Calculated properties

At the r2SCAN meta-GGA level, an O atom (bonded to 5 Zn; 3.63 Å from the defect) at interstitial H (charge +1; as a hydroxyl; nearest metals Zn at 2.3 Å, Zn at 2.4 Å, Zn at 2.6 Å, Zn at 2.7 Å and Zn at 2.8 Å) in amorphous indium zinc oxide with an atomic In:Zn ratio of 1:5 (remark: not checked against measurements; a learned potential made the glass; includes a lasting rearrangement of the glass; without the cell's charged background, about 0.2 eV higher per unit of positive charge; with the core hole its sign may differ) shows an initial-state O 1s binding-energy shift (relative to its element's mean in the defect-free film) of 0.14 eV and an initial-state O 1s binding-energy shift (relative to the same atom without the defect) of -0.02 eV.
At the r2SCAN meta-GGA level, an O atom (bonded to 2 Ga and 1 Zn; 3.68 Å from the defect) at interstitial H (charge +1; as a hydroxyl; nearest metals Ga at 2.5 Å, Ga at 2.5 Å, Zn at 2.9 Å, In at 3.0 Å and In at 4.0 Å) in amorphous oxide with a metal composition of In:Ga:Zn = 1:2:1 (remark: not checked against measurements; a learned potential made the glass; includes a lasting rearrangement of the glass; without the cell's charged background, about 0.2 eV higher per unit of positive charge; with the core hole its sign may differ) shows an initial-state O 1s binding-energy shift (relative to its element's mean in the defect-free film) of -0.11 eV and an initial-state O 1s binding-energy shift (relative to the same atom without the defect) of 0.01 eV.
According to r2SCAN meta-GGA, an O atom (bonded to 2 In, 1 Ga and 1 Zn; to 2 In and 2 Ga without the defect; 1.62 Å from the defect) at an O vacancy (charge +2; the missing O was bonded to 1 In, 2 Ga and 1 Zn; nearest metals In at 2.0 Å, Ga at 2.0 Å, Zn at 2.2 Å, Ga at 2.4 Å and Ga at 3.4 Å) in amorphous In-Ga-Zn oxide (In:Ga:Zn = 2:3:1) (remark: not checked against measurements; a learned potential made the glass; includes a lasting rearrangement of the glass; without the cell's charged background, about 0.2 eV higher per unit of positive charge; with the core hole its sign may differ) has an initial-state O 1s binding-energy shift (relative to its element's mean in the defect-free film) of 0.04 eV and an initial-state O 1s binding-energy shift (relative to the same atom without the defect) of -0.18 eV.
According to r2SCAN meta-GGA, an O atom (bonded to 1 Ga and 3 Zn; 3.39 Å from the defect) at an O vacancy (charge +2; the missing O was bonded to 1 Ga and 2 Zn; nearest metals Zn at 1.9 Å, Ga at 2.4 Å, Zn at 2.4 Å, Ga at 2.7 Å and Zn at 2.8 Å) in amorphous gallium zinc oxide with an atomic Ga:Zn ratio of 1:1 (remark: not checked against measurements; a learned potential made the glass; without the cell's charged background, about 0.2 eV higher per unit of positive charge; with the core hole its sign may differ) has an initial-state O 1s binding-energy shift (relative to its element's mean in the defect-free film) of 0.31 eV and an initial-state O 1s binding-energy shift (relative to the same atom without the defect) of 0.15 eV.
At the r2SCAN meta-GGA level, an O atom (of a hydroxyl; neighbours Ga at 1.90 Å (which has 4 O), Ga at 2.15 Å (6 O), In at 2.59 Å (5 O); H at 0.986 Å; 0.99 Å from the defect) at interstitial H (charge +1; as a hydroxyl; nearest metals Ga at 2.3 Å, Ga at 2.7 Å, In at 2.7 Å, Ga at 2.8 Å and Ga at 2.9 Å) in amorphous In-Ga oxide (In:Ga = 1:2) (remark: not checked against measurements; a learned potential made the glass; includes a lasting rearrangement of the glass; without the cell's charged background, about 0.2 eV higher per unit of positive charge; with the core hole its sign may differ) shows an initial-state O 1s binding-energy shift (relative to its element's mean in the defect-free film) of 0.56 eV and an initial-state O 1s binding-energy shift (relative to the same atom without the defect) of 0.63 eV.
According to r2SCAN meta-GGA, an O atom (bonded to 4 In; to 4 In and 1 Zn without the defect; 3.99 Å from the defect) at an O vacancy with one H 2.1 Å away (charge -1; as H on metal; the missing O was bonded to 1 Ga and 3 Zn; the metals nearest to the vacant site are Ga at 1.7 Å, Zn at 1.8 Å, Zn at 2.0 Å, Zn at 2.6 Å and Zn at 2.7 Å) in amorphous InGaZnO4 (cooled at 270 K/ps) (remark: not checked against measurements; a learned potential made the glass; it may ionize in a larger cell; metals trap two of the electrons, and in HSE06 such forms are almost never as stable as charge +1; includes a lasting rearrangement of the glass; without the cell's charged background, about 0.2 eV higher per unit of positive charge; with the core hole its sign may differ) has an initial-state O 1s binding-energy shift (relative to its element's mean in the defect-free film) of 0.12 eV and an initial-state O 1s binding-energy shift (relative to the same atom without the defect) of -0.09 eV.
According to r2SCAN meta-GGA, an O atom (bonded to 2 Ga and 1 Zn; 2.59 Å from the defect) at interstitial H (charge -1; as H on metal; nearest metals Zn at 1.7 Å, Ga at 1.7 Å, Ga at 2.6 Å, Ga at 2.6 Å and Ga at 3.3 Å) in amorphous gallium zinc oxide with an atomic Ga:Zn ratio of 5:1 (remark: not checked against measurements; a learned potential made the glass; usually not the lowest form at this charge; without the cell's charged background, about 0.2 eV higher per unit of positive charge; with the core hole its sign may differ) has an initial-state O 1s binding-energy shift (relative to its element's mean in the defect-free film) of -0.05 eV and an initial-state O 1s binding-energy shift (relative to the same atom without the defect) of -0.28 eV.
According to r2SCAN meta-GGA, an O atom (bonded to 3 In and 1 Ga; 3.57 Å from the defect) at an O vacancy (charge +2; the missing O was bonded to 1 In, 1 Ga and 1 Zn; nearest metals Ga at 2.1 Å, Zn at 2.1 Å, In at 2.2 Å, Ga at 3.1 Å and Ga at 3.3 Å) in amorphous oxide with a metal composition of In:Ga:Zn = 3:2:1 (remark: not checked against measurements; a learned potential made the glass; without the cell's charged background, about 0.2 eV higher per unit of positive charge; with the core hole its sign may differ) has an initial-state O 1s binding-energy shift (relative to its element's mean in the defect-free film) of 0.37 eV and an initial-state O 1s binding-energy shift (relative to the same atom without the defect) of 0.12 eV.
At the r2SCAN meta-GGA level, an O atom (bonded to 3 In and 1 Zn; 2.76 Å from the defect) at interstitial H (charge -1; as a hydroxyl; nearest metals In at 2.6 Å, In at 2.8 Å, In at 2.8 Å, In at 2.8 Å and In at 2.8 Å) in amorphous In-Zn oxide (In:Zn = 5:1) (remark: not checked against measurements; a learned potential made the glass; it may ionize in a larger cell; metals trap two of the electrons, and in HSE06 such forms are almost never as stable as charge +1; includes a lasting rearrangement of the glass; without the cell's charged background, about 0.2 eV higher per unit of positive charge; with the core hole its sign may differ) shows an initial-state O 1s binding-energy shift (relative to its element's mean in the defect-free film) of -0.48 eV and an initial-state O 1s binding-energy shift (relative to the same atom without the defect) of -0.80 eV.
According to r2SCAN meta-GGA, an O atom (bonded to 1 Ga and 2 Zn; 1.59 Å from the defect) at interstitial H (charge -1; as a hydroxyl; nearest metals Zn at 2.4 Å, Ga at 2.4 Å, Zn at 2.5 Å, Zn at 2.7 Å and Zn at 2.7 Å) in amorphous gallium zinc oxide with an atomic Ga:Zn ratio of 1:5 (remark: not checked against measurements; a learned potential made the glass; metals trap two of the electrons, and in HSE06 such forms are almost never as stable as charge +1; includes a lasting rearrangement of the glass; without the cell's charged background, about 0.2 eV higher per unit of positive charge; with the core hole its sign may differ) has an initial-state O 1s binding-energy shift (relative to its element's mean in the defect-free film) of -0.06 eV and an initial-state O 1s binding-energy shift (relative to the same atom without the defect) of 0.20 eV.
At the r2SCAN meta-GGA level, an O atom (bonded to 2 In and 2 Zn; 2.90 Å from the defect) at an O vacancy with one H 2.0 Å away (charge -1; as H on metal; the missing O was bonded to 3 In and 1 Zn; the metals nearest to the vacant site are Zn at 1.5 Å, In at 2.0 Å, In at 2.3 Å, In at 2.8 Å and In at 3.0 Å) in amorphous In-Zn oxide (In:Zn = 1:1) (remark: not checked against measurements; a learned potential made the glass; it may ionize in a larger cell; metals trap two of the electrons, and in HSE06 such forms are almost never as stable as charge +1; without the cell's charged background, about 0.2 eV higher per unit of positive charge; with the core hole its sign may differ) shows an initial-state O 1s binding-energy shift (relative to its element's mean in the defect-free film) of 0.08 eV and an initial-state O 1s binding-energy shift (relative to the same atom without the defect) of -0.01 eV.
At the r2SCAN meta-GGA level, an O atom (of a hydroxyl; neighbours Ga at 1.87 Å (which has 4 O), In at 2.37 Å (6 O); H at 0.970 Å; 0.97 Å from the defect) at interstitial H (charge -1; as a hydroxyl; nearest metals Ga at 2.4 Å, In at 2.7 Å, Ga at 3.0 Å, Ga at 3.3 Å and Ga at 3.4 Å) in amorphous oxide with a metal composition of In:Ga:Zn = 1:4:1 (remark: not checked against measurements; a learned potential made the glass; metals trap two of the electrons, and in HSE06 such forms are almost never as stable as charge +1; includes a lasting rearrangement of the glass; without the cell's charged background, about 0.2 eV higher per unit of positive charge; with the core hole its sign may differ) shows an initial-state O 1s binding-energy shift (relative to its element's mean in the defect-free film) of 0.73 eV and an initial-state O 1s binding-energy shift (relative to the same atom without the defect) of 1.83 eV.
At the r2SCAN meta-GGA level, an O atom (bonded to 3 In and 1 Ga; 2.48 Å from the defect) at interstitial H (charge -1; as H on metal; nearest metals Ga at 1.5 Å, In at 2.0 Å, In at 2.8 Å, Ga at 3.1 Å and In at 3.5 Å) in amorphous indium gallium oxide with an atomic In:Ga ratio of 1:1 (remark: not checked against measurements; a learned potential made the glass; usually not the lowest form at this charge; without the cell's charged background, about 0.2 eV higher per unit of positive charge; with the core hole its sign may differ) shows an initial-state O 1s binding-energy shift (relative to its element's mean in the defect-free film) of 0.17 eV and an initial-state O 1s binding-energy shift (relative to the same atom without the defect) of -0.24 eV.
According to r2SCAN meta-GGA, an O atom (bonded to 1 In and 2 Ga; 3.71 Å from the defect) at interstitial H (charge +1; as a hydroxyl; nearest metals Ga at 2.4 Å, In at 2.6 Å, Ga at 2.7 Å, In at 2.7 Å and Ga at 2.8 Å) in amorphous indium gallium oxide with an atomic In:Ga ratio of 2:1 (remark: not checked against measurements; a learned potential made the glass; without the cell's charged background, about 0.2 eV higher per unit of positive charge; with the core hole its sign may differ) has an initial-state O 1s binding-energy shift (relative to its element's mean in the defect-free film) of 0.24 eV and an initial-state O 1s binding-energy shift (relative to the same atom without the defect) of 0.11 eV.
At the r2SCAN meta-GGA level, an O atom (bonded to 2 In, 1 Ga and 1 Zn; 2.81 Å from the defect) at an O vacancy with one H 3.6 Å away (charge -1; as H on metal; the missing O was bonded to 1 In, 2 Ga and 1 Zn; the metals nearest to the vacant site are Ga at 1.3 Å, In at 1.7 Å, Zn at 2.7 Å, Ga at 3.1 Å and Zn at 3.3 Å) in amorphous In-Ga-Zn oxide (In:Ga:Zn = 2:1:3) (remark: not checked against measurements; a learned potential made the glass; metals trap two of the electrons, and in HSE06 such forms are almost never as stable as charge +1; without the cell's charged background, about 0.2 eV higher per unit of positive charge; with the core hole its sign may differ) shows an initial-state O 1s binding-energy shift (relative to its element's mean in the defect-free film) of -0.09 eV and an initial-state O 1s binding-energy shift (relative to the same atom without the defect) of -0.34 eV.
According to r2SCAN meta-GGA, an O atom (bonded to 3 In; to 4 In without the defect; 2.21 Å from the defect) at an O vacancy (charge +2; the missing O was bonded to 1 In, 1 Ga and 1 Zn; nearest metals In at 2.1 Å, Ga at 2.1 Å, Zn at 2.4 Å, In at 3.2 Å and Ga at 3.3 Å) in amorphous oxide with a metal composition of In:Ga:Zn = 3:1:1 (remark: not checked against measurements; a learned potential made the glass; without the cell's charged background, about 0.2 eV higher per unit of positive charge; with the core hole its sign may differ) has an initial-state O 1s binding-energy shift (relative to its element's mean in the defect-free film) of 0.05 eV and an initial-state O 1s binding-energy shift (relative to the same atom without the defect) of 0.04 eV.